Formula	System	Theory	Remark	Result
alpha-GaN	substitutional lead impurity at the gallium site, q = +1	r2SCAN + T-matrix	not checked against measurements; the defect's scattering is probably a little low; a weak resonance can come from the cell's size	resonance frequency for phonon scattering 2.7 THz
interstitial H in amorphous In-Ga-Zn oxide (In:Ga:Zn = 4:1:1)	-	HSE06	a learned potential made the glass; not checked against measurements	inter-site standard deviation of the lowest single-step proton migration barrier between O atoms, charge +1 0.20 eV